Simulation summary

Q: What does r2SCAN+U give for triclinic MnFe2(PO4)2·2H2O (space group P-1, no. 2)?
A: The CBM effective mass is 17.00 mₑ.

Task: estimate the r2SCAN result for monoclinic RbNa2AlF6 (rubidium sodium aluminum fluoride) (space group P21/c, no. 14).
Answer: CBM effective mass 0.56 mₑ

Q: What does r2SCAN give for triclinic La4Zr3O12 (lanthanum zirconium oxide) (space group P-1, no. 2)?
A: The CBM effective mass is 1.80 mₑ.

Q: What does r2SCAN give for cubic double perovskite RuGdBa2O6?
A: The CBM effective mass is 0.76 mₑ.

Task: estimate the r2SCAN result for Sr5Al10Si14O48 (space group P1).
Answer: CBM effective mass 0.57 mₑ

Task: estimate the r2SCAN result for cubic K2HgZnF6 (potassium mercury zinc fluoride) (space group Fm-3m, no. 225).
Answer: CBM effective mass 0.49 mₑ

Q: What does r2SCAN+rVV10 give for triclinic C17H16N2O4 (space group P-1, no. 2)?
A: The CBM effective mass is 6.50 mₑ.

Q: What does r2SCAN give for TlUOsO6 (space group Imma)?
A: The CBM effective mass is 4.00 mₑ.

Task: estimate the r2SCAN result for monoclinic BaGaB4O8(OH)·H2O (space group C2/c, no. 15).
Answer: CBM effective mass 0.57 mₑ

Q: What does r2SCAN+rVV10 give for triclinic SrMo2O11Se2 (space group P-1, no. 2)?
A: The CBM effective mass is 6.70 mₑ.

Q: What does r2SCAN give for orthorhombic SrCaSi (strontium calcium silicide) (space group Pnma, no. 62)?
A: The CBM effective mass is 0.28 mₑ.

Task: estimate the r2SCAN+rVV10 result for C14H16O (space group P-1).
Answer: CBM effective mass 5.30 mₑ

Q: What does r2SCAN+rVV10 give for rhombohedral Cs3Pm3PaS8 (cesium promethium protactinium sulfide) (space group R-3m, no. 166)?
A: The CBM effective mass is 0.65 mₑ.

Q: What does r2SCAN+rVV10 give for tetragonal Cs2SrCaSb2 (cesium strontium calcium antimonide) (space group P-4m2, no. 115)?
A: The CBM effective mass is 0.33 mₑ.

Q: What does r2SCAN+U+rVV10 give for monoclinic TlCoInCl6 (thallium cobalt indium chloride) (space group C2, no. 5)?
A: The CBM effective mass is 22.00 mₑ.

Task: estimate the r2SCAN+rVV10 result for trigonal NaInNpCl6 (sodium indium neptunium chloride) (space group P-31c, no. 163).
Answer: CBM effective mass 26.00 mₑ